* GeP2O6F2 in P-3, using the TiP2O6F2 cell parameters: HSE06+D3(BJ) calculated smallest valence-to-conduction band gap at the same k-point 6.770 eV
* Li3BiTe4 in I4/mmm: HSEsol calculated E_g 0.00 eV